DFT results

formula  symmetry  theory  result
rhombohedral K2Mn(OH)6  R-3  r²SCAN+U  occupation n_3p per K atom 6.0; normalized first moment of the occupied K 3p projected density of states about the VBM -10.90 eV; occupation n_3d per Mn atom 4.8; normalized first moment of the occupied Mn 3d projected density of states about the VBM -3.15 eV; occupation n_2p per O atom 5.0; normalized first moment of the occupied O 2p projected density of states about the VBM -2.16 eV
tetragonal AcRuGeN  P4/nmm  r²SCAN  mean atomic volume 18 Å³/atom